Task: estimate the PBEsol (partly with r2SCAN force constants) + T-matrix and Boltzmann transport result for Li on Ga's site in ZnInGaO4 (R3m) (ordered model, charge -2, no free-carrier scattering, 1e20 defects/cm³) (remark: the same calculation in r2SCAN missed its lab check on dopants that give free carriers; the defect's scattering is probably a little low; the real, disordered material conducts heat much less well).
Answer: mean phonon-defect scattering rate (0.5 THz) 0.047 ns⁻¹, mean phonon-defect scattering rate (1 THz) 0.73 ns⁻¹, mean phonon-defect scattering rate (1.5 THz) 3.8 ns⁻¹, mean phonon-defect scattering rate (2 THz) 37 ns⁻¹, mean phonon-defect scattering rate (3 THz) 20 ns⁻¹ and mean phonon-defect scattering rate (4 THz) 46 ns⁻¹

Task: estimate the ωB97M-V/SMD//B3LYP-D4 with 12 explicit outer waters result for the [Mn(OH)<sub>2</sub>(H<sub>2</sub>O)<sub>4</sub>]⁺/⁰ couple in water (remark: the method's mean absolute error on like measurements is 0.19 V).
Answer: standard reduction potential vs SHE 0.53 V

Q: What does r2SCAN-D4//ωB97X-D3(BJ) give for gas-phase negative ion formation via e⁻ + SnI<sub>2</sub> → SnI⁻ + I (remark: not checked against measurements)?
A: The thermochemical threshold energy at 0 K is 1.08 eV.

Task: estimate the ωB97M-V//PBE0-D3(BJ) result for the gas-phase reaction TeH(CF3) → Te + CHF3 (remark: not checked against measurements; the products need a change of spin).
Answer: activation enthalpy at 298 K (one step) 204.6 kJ/mol, Gibbs energy of activation at 298 K and 1 bar (one step) 205 kJ/mol, Gibbs energy of activation at 500 K and 1 bar (one step) 206 kJ/mol and Gibbs energy of activation at 700 K and 1 bar (one step) 208 kJ/mol

Task: estimate the LAK on r2SCAN geometries result for an O atom (bonded to 2 In, 1 Ga and 1 Zn; 3.61 Å from the defect) at interstitial H (charge +1; as a hydroxyl; nearest metals Zn at 2.4 Å, In at 2.4 Å, In at 2.7 Å, In at 2.8 Å and In at 3.0 Å) in amorphous oxide with a metal composition of In:Ga:Zn = 4:2:3 (remark: such values missed their lab check; a learned potential made the glass).
Answer: quadrupole coupling C_Q of ¹⁷O 2.39 MHz

Q: What does r2SCAN on PBEsol geometries give for randomly distributed substitutional P on Co sites in hexagonal Co (P6<sub>3</sub>/mmc) (6.2 per 100 lattice sites, begun with parallel moments) (remark: this functional tends to overestimate metals' moments)?
A: The density of states at the Fermi level is 0.74 states/(eV atom).

Task: estimate the B2GP-PLYP-D3(BJ)//ωB97X-D3(BJ) result for the gas-phase dissociative electron attachment e⁻ + Si3H8 → SiH(SiH3)2⁻ + H (remark: not checked against measurements).
Answer: thermochemical threshold energy at 0 K 1.53 eV

Task: estimate the LAK on r2SCAN geometries result for an O atom (bonded to 1 In, 1 Ga and 1 Zn; to 2 In, 1 Ga and 1 Zn without the defect; 3.43 Å from the defect) at an O vacancy holding one H (charge -1; as H on metal; the missing O was bonded to 3 In; nearest metals In at 1.5 Å, In at 2.2 Å, Ga at 2.5 Å, In at 2.7 Å and In at 3.5 Å) in amorphous oxide with a metal composition of In:Ga:Zn = 3:1:2 (remark: such values missed their lab check; a learned potential made the glass; it may ionize in a larger cell; metals trap two of the electrons, and in HSE06 such forms are almost never as stable as charge +1; includes a lasting rearrangement of the glass).
Answer: quadrupole coupling C_Q of ¹⁷O 5.08 MHz

Q: What does r2SCAN+rVV10 give for 4-atom Cu cluster on the clean buckled-dimer Ge(100)-p(2×2) surface (lowest form found, unreacted with the surface) (remark: this method missed its lab check; an atom lies within the surface; includes the cost of raising sunken adatoms to the surface)?
A: The binding energy per atom against isolated adatoms (positive if bound) is 0.34 eV.

Task: estimate the HSE result for interstitial O near the interface of amorphous Al2O3 on amorphous InGa3Zn2O8 (6.4 Å into the amorphous InGa3Zn2O8 from interface 2, bonded to 1 O at charge +2, bonded to 1 Ga + 2 In + 1 Zn at charge -2) (remark: one site in one model; the defect moves or rebonds away from this site; this method missed its lab check).
Answer: isotropic O-17 hyperfine coupling of the atom with the most spin (charge state -1) -51.6 MHz

Q: What does LAK on r2SCAN geometries give for an O atom (neighbours Zn at 1.89 Å (which has 4 O), Zn at 1.98 Å (4 O), Ga at 2.01 Å (4 O), Zn at 2.12 Å (4 O); 2.99 Å from the defect) at an O vacancy (charge +1; the missing O was bonded to 1 Ga and 3 Zn; nearest metals Ga at 2.0 Å, Zn at 2.1 Å, Zn at 2.3 Å, Zn at 2.4 Å and Zn at 3.5 Å) in amorphous GaZnO_x (Ga/Zn = 1/2) (remark: a learned potential made the glass; this form is never the stable one in HSE06)?
A: The net s spin on the atom (in its PAW sphere) is 0.007 electrons and the net p spin on the atom (in its PAW sphere) is 0.040 electrons.

Q: What does r2SCAN+rVV10 give for the reaction O-H* + hexyne → O-(hexyne·H)* (hexyne = 3-hexyne) on a-WO<sub>3</sub> with 4.1 OH/nm² (W native oxide model) (1.46 nm² cell) (remark: not checked against measurements; one patch of a glass that a learned potential made)?
A: The reaction energy (from the separated reactants to the adsorbed products, with the surface annealed) is -1.81 eV.

Task: estimate the LC-ωPBE-D3(BJ)/SMD//B3LYP-D4 result for Ge-Si bond breaking by HF<sub>2</sub>⁻(aq) in SiGe modeled as a GeH(GeH<sub>3</sub>)<sub>2</sub>-SiH<sub>3</sub> cluster (3 further explicit waters, etchant at 1 mol/L, direct path with no adduct) (remark: this method missed its lab check; no saddle was found, so a constrained structure stands in for it).
Answer: Gibbs energy of the first transition state relative to the separated reactants (Ge-F forms and Ge-Si breaks, 25 °C) 194.8 kJ/mol

Task: estimate the GGA-PBEsol result for polar Pca2₁ HfO<sub>2</sub> containing Cd on 3.12% of cation sites together with compensating O-site vacancies on 1.56% of O sites (stress-free, one quasi-random Hf31CdO63 cell, uniform polarization reversal through the tetragonal structure) (remark: the same calculation in r2SCAN+rVV10 missed its lab check; real films switch at far lower fields).
Answer: intrinsic coercive field from the path's steepest slope (forward) 15.7 MV/cm and intrinsic coercive field from the path's steepest slope (backward) 14.1 MV/cm

Q: What does r²SCAN give for Pt on a lattice site in diamond cubic Si (remark: may be far off, from a poor partition)?
A: The Bader charge of the Pt atom (defect charge +2) is -1.57 e, the Bader charge of the Pt atom (defect charge +1) is -1.73 e, the Bader charge of the Pt atom (defect charge 0) is -1.90 e and the Bader charge of the Pt atom (defect charge -1) is -2.04 e.

Task: estimate the B3LYP-D4/C-PCM result for the fourth transition state in the aqueous cleavage of the Hf-O bond of Hf(OH)3-OHf(OH)3 (a cluster model of HfO2) by HF2⁻ (3 further explicit waters, etchant at 1 mol/L, a path on which the metal first binds the new group; at this point: Hf-O breaks).
Answer: Hf-O distance (bond to the leaving group) 3.124 Å and magnitude of the imaginary frequency 91 cm-1